Task: estimate the hybrid DFT (HSE06) result for orthorhombic Cs₂MgPbAsP (Pmm2) (remark: doubtful: it includes the strain energy of another functional's geometry).
Answer: ΔH_mix relative to Cs₂MgPbP₂ (P4̄m2) and Cs₂MgPbAs₂ (P4̄m2) 2.088 meV atom⁻¹